DFT results

| formula | symmetry | case | functional | result |
|---|---|---|---|---|
| KRbCu2C4 | P4/mmm | - | PBEsol | median energy of optical transitions 4.104 eV |
| Zr$_{2}$PtS$_{6}$ | P$\bar{3}$1m, No. 162 | -1% (0001) biaxial strain | r2SCAN+D3(BJ) | median energy of optical transitions 3.583 eV; strain energy per atom 1.960 meV per atom; mean in-plane stress (negative in compression) -1.381 GPa |
| Ga$_{7}$P$_{2}$As$_{3}$Sb$_{2}$ | Cm, No. 8 | - | PBEsol | median energy of optical transitions 3.522 eV |
| PbHg$_{2}$Zn$_{3}$Se$_{6}$ | Pmm2, No. 25 | with the lattice vectors of CdHg$_{2}$Zn$_{3}$Se$_{6}$ | r2SCAN | median energy of optical transitions 4.610 eV |
| Ca$_{4}$TeSF$_{4}$ | Cmmm, No. 65 | - | AM05 | median energy of optical transitions 5.621 eV |
| pyrite-type GeN$_{2}$ | - | - | r2SCAN | median energy of optical transitions 8.701 eV |
| ScBiO$_{4}$ | Cmmm, No. 65 | -0.5% (010) biaxial strain | PBEsol | median energy of optical transitions 5.827 eV; strain energy per atom 1.067 meV per atom; mean in-plane stress (negative in compression) -2.283 GPa |
| Pb$_{2}$HgSn$_{3}$S$_{6}$ | C2/m, No. 12 | - | PBEsol | median energy of optical transitions 2.179 eV |
| SrSnO3 | Imma | +1% biaxial strain in the (100) plane | r2SCAN | median energy of optical transitions 9.296 eV; strain energy per atom 2.508 meV per atom; mean in-plane stress (negative in compression) 3.268 GPa |
| LuAlTa$_{2}$N$_{4}$O$_{2}$ | Fmm2, No. 42 | - | r2SCAN | median energy of optical transitions 5.061 eV |
| 4H-SnS2 | P63mc | - | HSE06+BSE | median energy of optical transitions 5.542 eV |
| ordered Ba$_{0.5}$Sr$_{0.5}$ZnCl$_{4}$ | I$\bar{4}$, No. 82 | - | r2SCAN | median energy of optical transitions 9.976 eV |
| roquesite (CuInS$_{2}$) | - | - | r2SCAN | median energy of optical transitions 4.282 eV |
| Ti$_{3}$Si$_{4}$C$_{7}$ | R3m, No. 160 | under an applied pressure of 4.5 GPa | BEEF-vdW | median energy of optical transitions 3.777 eV |
| MgTe | P4$_{2}$/mnm, No. 136 | uniaxial strain ε = +0.5% along [100] | r2SCAN | median energy of optical transitions 5.651 eV; strain energy per atom -0.040 meV per atom; uniaxial stress (tension positive) 0.017 GPa |
| BaAgAsO$_{4}$ | P$\bar{4}$2c, No. 112 | with the lattice vectors of BaAgPO$_{4}$ | PBEsol | median energy of optical transitions 8.624 eV |
| ordered Cd$_{0.75}$Hg$_{0.25}$Se$_{0.5}$Te$_{0.5}$ | Amm2, No. 38 | - | GAM | median energy of optical transitions 3.394 eV |
| SrAl$_{2}$P$_{2}$ | P6$_{3}$/mmc, No. 194 | - | HSE06+BSE | median energy of optical transitions 3.955 eV |
| AlBiO$_{3}$ | C2/m, No. 12 | +2% (001) biaxial strain | HSE06+BSE | median energy of optical transitions 6.402 eV |
| NaCd$_{2}$InS$_{4}$ | Fmm2, No. 42 | - | MVS | median energy of optical transitions 7.087 eV |
| ordered CuIn$_{0.5}$Al$_{0.5}$Se$_{2}$ | C2, No. 5 | - | AK13 | median energy of optical transitions 5.108 eV |
| chalcopyrite CdGeP2 | I-42d | +1.6% biaxial strain in the (110) plane | LDA | median energy of optical transitions 3.280 eV |
| In$_{2}$GeF$_{6}$ | C2/m, No. 12 | with the lattice vectors of In$_{2}$TiF$_{6}$ | PBEsol | median energy of optical transitions 4.995 eV |
| Xe | Fm-3m | - | HSE06+BSE | median energy of optical transitions 8.269 eV |